Simulation summary

Calculations on hafnium tantalum tungsten silicide (Hf$_2$Ta$_4$W$_6$Si) (R$\bar{3}$m, rhombohedral) with r2SCAN yield a shear elastic modulus of 92 GPa and an elastic modulus (E) of 244 GPa. Calculations on thorium manganese silicide (ThMnSi$_2$) (Cmcm, orthorhombic) (double counting: fixed, bands: r2scan, kelvin: 600) with r2SCAN+DMFT at 600 K with a fixed double counting, paramagnetic yield a DMFT-calculated electronic gap of the paramagnet of 0.0 eV, a long-lived local magnetic moment (DMFT) of 1.98 Bohr magnetons and a DMFT instantaneous local magnetic moment of 2.65 Bohr magnetons.